DFT results

reduced-density amorphous InGaZnO₄ (ρ = 4.75 g cm⁻³), In atom (bonded to 6 O at 2.07 to 2.57 Å), melt-quench model no. 7, without defects by HSE06 on r²SCAN geometries (remark: such values missed their lab check, which had only other elements; a learned potential made the glass) → quadrupole coupling C_Q of ¹¹⁵In 248 MHz